Calculated properties

Q: What does r2SCAN + SOC give for electrons in CaSnTeO6 (space group P-31c)?
A: The max. power factor/τ (T = 300 K) is 2.7 ×10¹⁰ W/(m K² s), the max. power factor/τ (T = 600 K) is 7.5 ×10¹⁰ W/(m K² s) and the max. power factor/τ (T = 900 K) is 14 ×10¹⁰ W/(m K² s).